First-principles data

| crystal | symmetry | method | near-Fermi-level density of states (DOS, window half-width ≈ 0.2 eV) [states/eV per atom] |
|---|---|---|---|
| BiRuO3 | R3c | vdW-DF-cx | 0.676 |